{"compound": "thallium lanthanum oxide TlLaO3", "space_group": "Pnma, no. 62", "method": "the Wannier-Mott model (on r2SCAN's masses and permittivity)", "remark": "by the Wannier-Mott model", "calculated exciton binding energy included in the optical gap [eV]": 0.16}